First-principles data

Within rVV10, Mg2Al2Se5 (space group P-3m1) is found to have a mean atomic volume of 24.1 Å^3/atom.
Within DFT-LDA, Cd3Mg2S5 (space group R-3m) (-2% (10-10) biaxial strain) is found to have a theoretical min. direct gap of 1.130 eV.
Sn2AuCu2Ag (space group I4mm) (+5.4% shear, axes [110] and [001]) was studied in r2SCAN meta-GGA, where its ⟨dNN⟩ equals 2.699 Å and its distance from silver to the closest atom in its first coordination shell equals 2.655 Å.
Within OFR2, AsS (space group C2/m) is found to have a mean density of states in a window of roughly ±0.4 eV centred on EF of 0.104 states/eV per atom.
Ca3AgGa2 (space group P4/mmm) was studied in HSE06 hybrid DFT, where its lowest zone-center optical phonon frequency (negative if imaginary) equals 69.20 cm^-1.
Within DD-PBE0, PbCoNb (space group F-43m) (lattice fixed to that of NbIrPb) is found to have a theoretical min. direct gap of 1.294 eV and a largest local magnetic moment (spin contribution) of 0.000 μ_B.
Ga2In2Ba (space group I4/mmm) (at p = 4 GPa) was studied in PET-OMat-S (machine-learned potential), where its lowest zone-center optical phonon frequency (negative if imaginary) equals 56.64 cm^-1.
AlB3SbAs3 (space group Pm) was studied in r2SCAN meta-GGA, where its formation energy equals 0.02 eV per atom.
Within DFT (PBEsol), MgCdO2 (space group C2/c) is found to have an electron effective mass m* of 0.25 m₀.
KIO3 (space group R3c) was studied in DFT (PBEsol), where its average high-frequency dielectric constant equals 3.923, its zero-frequency electronic refractive index (directional average) equals 1.981 and its extraordinary minus ordinary refractive index equals -0.157. Measurements on KIO3 (triclinic, P1) find a refractive index of 1.7 (single crystal, at 500 nm, least principal value).
Within HSE06 hybrid DFT, SnWHf (space group I4/mmm) is found to have a formation energy of -0.07 eV per atom.
Ba4AsSe2Br (space group P2/m) was studied in HSE06 hybrid DFT, where its mean atomic volume equals 37.4 Å^3/atom.